Crystal & Symmetry & Method & Bulk modulus [GPa] \\
\hline
BaCa5O6 & C2/m & rigid-ion Morse (force field) & 101 \\
silicon monoselenide (SiSe) & Cmc21 & rev-vdW-DF2 & 28 \\